r2SCAN run on orthorhombic Mg2InSbN4 (space group Pmn21), (120) surface plane finished: surface energy per unit area = 1.41 J/m^2
PBEsol run on Ca3ZnO (space group Pm-3m), (100) surface finished: surface energy per unit area = 0.63 J/m^2
r2SCAN+rVV10 run on hexagonal Rb2Na (space group P63/mmc), (10-11) surface plane finished: surface energy per unit area = 0.08 J/m^2
r2SCAN run on Y3ScAl4O12 (space group Pm), (12-1) surface finished: surface energy per unit area = 1.61 J/m^2
r2SCAN run on cubic Mg2CuZn3 (space group P4332), (211) surface plane finished: surface energy per unit area = 1.22 J/m^2
r2SCAN run on orthorhombic ZnTiN2 (space group Pna21), (210) surface plane finished: surface energy per unit area = 1.81 J/m^2
r2SCAN run on orthorhombic Mg2HgAs2 (space group Ibca), (101) surface plane finished: surface energy per unit area = 0.51 J/m^2
r2SCAN+U+rVV10 run on CsMoReO7 (space group Cmc21), (010) surface finished: surface energy per unit area = 0.23 J/m^2
r2SCAN run on monoclinic Ag2CdSiSe2S2 (space group C2), (201) surface plane finished: surface energy per unit area = 0.39 J/m^2
r2SCAN run on orthorhombic Lu2RuAl (space group Amm2), (010) surface plane finished: surface energy per unit area = 1.22 J/m^2
r2SCAN run on Mg4W13Ru12 (space group I-43m), (321) surface finished: surface energy per unit area = 2.83 J/m^2
r2SCAN run on orthorhombic KCuS (space group Pnma), (301) surface plane (remark: perhaps lowered by a distortion) finished: surface energy per unit area = 0.31 J/m^2
r2SCAN run on tetragonal HfNi3 (space group I4/mmm), (001) surface plane, no spin finished: surface energy per unit area = 2.36 J/m^2
r2SCAN+rVV10 run on Na3InGa2O6 (space group C2/m), (10-1) surface finished: surface energy per unit area = 0.89 J/m^2
r2SCAN run on orthorhombic Sc5AsSe4 (space group Immm), (105) surface plane finished: surface energy per unit area = 0.53 J/m^2
r2SCAN run on tetragonal Ba3TiO5 (space group I4/mcm), (101) surface plane finished: surface energy per unit area = 0.69 J/m^2
r2SCAN run on tetragonal Mg3Zr4N7 (space group I4/mmm), (001) surface plane finished: surface energy per unit area = 1.03 J/m^2
r2SCAN+rVV10 run on monoclinic LiCa4GaAs2Te3 (space group P2/m), (001) surface plane finished: surface energy per unit area = 0.69 J/m^2
r2SCAN run on monoclinic LiCd2AlSiP4 (space group C2), (120) surface plane finished: surface energy per unit area = 0.74 J/m^2
PBEsol run on orthorhombic Zr2Al5Ge (space group Cmmm), (101) surface plane finished: surface energy per unit area = 1.57 J/m^2
r2SCAN+rVV10 run on triclinic Hf3TiGe7TcF32 (space group P1), (101) surface plane finished: surface energy per unit area = 0.28 J/m^2
r2SCAN+rVV10 run on hexagonal LaZn3P3 (space group P63/mmc), (10-10) surface plane finished: surface energy per unit area = 0.81 J/m^2
r2SCAN run on BaCuGa (space group C2/m), (110) surface finished: surface energy per unit area = 0.51 J/m^2
r2SCAN run on monoclinic LiZnBeAlS4 (space group Pc), (010) surface plane finished: surface energy per unit area = 0.49 J/m^2
PBEsol run on cubic Ba2IrTaO6 (space group Fm-3m), (111) surface plane finished: surface energy per unit area = 1.47 J/m^2
r2SCAN run on MgZr3C2N2 (space group P-4m2), (100) surface finished: surface energy per unit area = 1.44 J/m^2
r2SCAN run on hexagonal Ti2AuO (space group P63/mmc), (20-21) surface plane finished: surface energy per unit area = 1.38 J/m^2
PBEsol run on tetragonal ThZrBi (space group I4/mmm), (116) surface plane finished: surface energy per unit area = 1.26 J/m^2
r2SCAN+rVV10 run on tetragonal AgCdZnAlS4 (space group I-4), (105) surface plane finished: surface energy per unit area = 0.76 J/m^2
r2SCAN+rVV10 run on monoclinic MgIn2SnN4 (space group Pc), (110) surface plane (remark: may be polar) finished: surface energy per unit area = 1.75 J/m^2
r2SCAN run on rhombohedral Hf4Ir2Pd2Sn2SbAs (space group R3m), (11-23) surface plane (remark: may be polar) finished: surface energy per unit area = 1.87 J/m^2
r2SCAN run on BeGe20Si10N40 (space group Pm), (001) surface finished: surface energy per unit area = 1.86 J/m^2